- cubic ThSc3As4 in Pm-3m, No. 221, neutral As vacancy (V_As) (next to 4 Sc and 2 Th), pure-element reservoirs, 32-atom supercell: LDA (remark: doubtful: it includes the strain energy of another functional's geometry) energy of formation 3.52 eV
- orthorhombic ordered Sc0.5In0.25Ga0.25N in Cmmm, No. 65, neutral Ga vacancy (V_Ga), pure-element reservoirs, 32-atom supercell: PBE energy of formation 4.42 eV
- Ge7Si5 in Cm, neutral Si vacancy (site 4 of 5), 36-atom cell, Ge-rich: AM05 (remark: doubtful: it includes the strain energy of another functional's geometry) energy of formation 2.90 eV
- ZB InP, neutral P antisite on the In site (P_In), in the phosphorus-rich limit, using a cell of 32 atoms: PBEsol+D3(BJ) (remark: doubtful: it includes the strain energy of another functional's geometry) energy of formation 1.98 eV